Simulation summary

Within r2SCAN, LaMnSi₂ (Pnma, #62) is found to have a n(La 5d) per atom summed over filled states of 2.4, a mean energy of the filled lanthanum 5d states measured from the Fermi level of -2.64 eV, a n(La 4f) per atom summed over filled states of 0.2, a mean energy of the filled lanthanum 4f states measured from the Fermi level of -1.84 eV, a n(Mn 3d) per atom summed over filled states of 5.7 and a mean energy of the filled manganese 3d states measured from the Fermi level of -2.76 eV.